Formula; Case; Theory; Voronoi atomic spin population ρ [electrons]
4H-SiC; Si_C-B_C associate, 4H polytype, charge 0, spin 1/2, on the quasi-cubic site of C and the quasi-cubic site of C, about C1 symmetry, nucleus: C with 4 Si at 1.88 to 1.90 Å, 6.15 Å from the atom with the most spin; r2SCAN on HSE06 geometries; 0.042